Calculated properties

MgGa2S4 in C2/c
functional: r2SCAN+rVV10
cohesive energy: 3.97 eV/atom

Ru2VSi in Fm-3m
functional: r2SCAN+rVV10
cohesive energy: 6.43 eV/atom

Na3MoO4Cl in P4/nmm
functional: DFT (r2SCAN)
cohesive energy: 4.59 eV/atom

pyrite FeS2 in Pa-3
functional: r2SCAN+rVV10
cohesive energy: 4.26 eV/atom
expt.: cohesive energy 1152.1 kJ/mol, or 3.9802 eV per atom (298.15 K, atomisation enthalpy at 298 K)

AlB2-type HfB2, on the r2SCAN structure
functional: RPA
cohesive energy: 6.87 eV/atom
expt.: cohesive energy 494 kcal/mol (derived from formation enthalpy at 298 K)

TaCl3 in C2/m
functional: DFT (r2SCAN)
cohesive energy: 4.40 eV/atom

jeppeite (K2Ti6O13) in C2/m
functional: DFT (r2SCAN)
cohesive energy: 6.38 eV/atom

K3B6O10Br in R3m
functional: r2SCAN+rVV10
cohesive energy: 6.10 eV/atom

C15 ZrCo2 in Fd-3m, on the r2SCAN structure
functional: RPA
cohesive energy: 5.01 eV/atom

YbB6 in Pm-3m
functional: r2SCAN+rVV10
cohesive energy: 6.21 eV/atom

ZnSb2O6 in P42/mnm
functional: DFT (r2SCAN)
cohesive energy: 4.23 eV/atom

Th7Rh3 in P63mc
functional: DFT (r2SCAN)
cohesive energy: 6.38 eV/atom